Simulation summary

Al(CH2CHCH2)(CH3)2 adsorbed on Al-terminated NiAl(100) by optB88-vdW//rev-vdW-DF2 (remark: the same calculation in rev-vdW-DF2 missed its lab check) => adsorption energy (negative if bound) -2.75 eV, formation energy (against Al(s), CH4(g) and H2(g)) 1.65 eV
C2H4 on the 2×1 reconstructed Ge(100) surface terminated by one H per dimer atom, coverage 0.78 per nm², intact by RPBE-D3//r2SCAN+rVV10 (remark: not checked against measurements; at best metastable, as a reacted form is lower in r2SCAN+rVV10) => adsorption energy (negative if bound) -0.18 eV
SiHCl3 adsorbed on bare InP(110), coverage 0.68 per nm², intact by RPBE-D3//r2SCAN+rVV10 (remark: the same calculation in r2SCAN+rVV10 missed its lab check; at best metastable, as a reacted form is lower in r2SCAN+rVV10) => adsorption energy (negative if bound) -0.36 eV
AlCl3 on Ir(111) with 4.8 preadsorbed AlCl per nm², 1.03 nm² cell by optB88-vdW//rev-vdW-DF2 (remark: the same calculation in rev-vdW-DF2 missed its lab check on clean surfaces; an adsorbed state may be short-lived) => adsorption energy (negative if bound) -2.22 eV, change in adsorption energy from the clean surface (positive if weaker) -0.18 eV